Calculated properties

According to hybrid DFT (HSE06), rhombohedral tin sesquiselenide (R-3m) (on the lattice of Sn2Te3) has a computed bandgap of 0.00 eV.

According to MACE-MPA-0 (machine-learned potential), tetragonal CaKRbO2 (I4mm) (remark: without LO-TO splitting) has a highest Γ-point phonon frequency of 472 cm^-1.